{"formula": "Mg4S2SeTe", "sg": "#121", "xc": "TASK", "remark": "doubtful", "harmonic mean of the directional hole effective masses [m₀]": 1.097}
{"formula": "LiGaSeS", "sg": "#24", "xc": "r2SCAN", "harmonic mean of the directional hole effective masses [m₀]": 0.576, "highest Γ-point phonon frequency of the simulation cell [cm-1]": 360.7, "E_mix (ref. LiGaS2 and LiGaSe2, both I-42d) [meV atom⁻¹]": 5.065}
{"formula": "Ba2SrAl2MoO9", "sg": "#164", "xc": "PBEsol", "harmonic mean of the directional hole effective masses [m₀]": 1.108, "G_Hill [GPa]": 86.51, "VRH Young's modulus [GPa]": 219.9, "elastic stiffness coefficient c11 [GPa]": 308.0, "elastic stiffness coefficient c12 [GPa]": 103.1, "elastic stiffness coefficient c13 [GPa]": 73.79}
{"formula": "Li2CdSiTe4", "sg": "#121", "xc": "r2SCAN", "remark": "doubtful", "harmonic mean of the directional hole effective masses [m₀]": 0.986}
{"formula": "B3N2P", "sg": "#21", "xc": "GFN1-xTB (tight binding)", "harmonic mean of the directional hole effective masses [m₀]": 0.536, "G_Hill [GPa]": 223.8, "VRH Young's modulus [GPa]": 527.1, "Poisson's ratio (Voigt–Reuss–Hill average)": 0.178, "estimated Vickers hardness (empirical correlation) [GPa]": 33.80}
{"formula": "Ag3PS4", "sg": "#215", "xc": "r2SCAN-L", "harmonic mean of the directional hole effective masses [m₀]": 0.836}
{"formula": "HgAl2Te4", "sg": "#82", "xc": "PBEsol", "harmonic mean of the directional hole effective masses [m₀]": 0.235, "G_Hill [GPa]": 17.39, "VRH Young's modulus [GPa]": 43.81, "elastic stiffness coefficient c11 [GPa]": 44.88, "elastic stiffness coefficient c12 [GPa]": 19.41}
{"formula": "NaLiZnGeSe4", "sg": "Pc", "xc": "PBEsol", "remark": "doubtful", "harmonic mean of the directional hole effective masses [m₀]": 0.595}
{"formula": "MgHg2Cd2S5", "sg": "#44", "xc": "PBEsol", "harmonic mean of the directional hole effective masses [m₀]": 0.255, "G_Hill [GPa]": 16.90, "VRH Young's modulus [GPa]": 46.34, "Poisson's ratio (Voigt–Reuss–Hill average)": 0.371, "longitudinal sound speed in the polycrystalline material [km/s]": 3.876}
{"formula": "CaHfSi2O7", "sg": "#5", "xc": "r2SCAN", "remark": "doubtful", "harmonic mean of the directional hole effective masses [m₀]": 2.543}
{"formula": "Al4As3Sb", "sg": "#156", "xc": "PBEsol", "harmonic mean of the directional hole effective masses [m₀]": 0.263, "G_Hill [GPa]": 34.78, "VRH Young's modulus [GPa]": 88.76, "elastic stiffness coefficient c11 [GPa]": 117.0, "elastic stiffness coefficient c12 [GPa]": 45.01}
{"formula": "Ca2Al2O5", "sg": "#69", "xc": "SCAN+rVV10", "remark": "doubtful", "harmonic mean of the directional hole effective masses [m₀]": 1.267}
{"formula": "CdZn3Se3Te", "sg": "#25", "xc": "PBEsol", "harmonic mean of the directional hole effective masses [m₀]": 0.185, "G_Hill [GPa]": 23.30, "VRH Young's modulus [GPa]": 61.57, "Poisson's ratio (Voigt–Reuss–Hill average)": 0.321, "longitudinal sound speed in the polycrystalline material [km/s]": 3.986}
{"formula": "HfSn4S6Se4", "sg": "#156", "xc": "rev-vdW-DF2", "remark": "doubtful: the gap is so narrow that the bands may be inverted", "harmonic mean of the directional hole effective masses [m₀]": 0.256}
{"formula": "Ra3SrSe4", "sg": "Cmmm", "xc": "mBJ", "remark": "doubtful", "harmonic mean of the directional hole effective masses [m₀]": 0.636}
{"formula": "NbFeAs", "sg": "#216", "xc": "TASK", "harmonic mean of the directional hole effective masses [m₀]": 0.907}